DFT results

LaScBr4Cl2 (space group Pm), -1.5% [001] uniaxial strain
functional: PW91
remark: doubtful: the cell may not be fully relaxed
electron effective mass: 2.16 m_e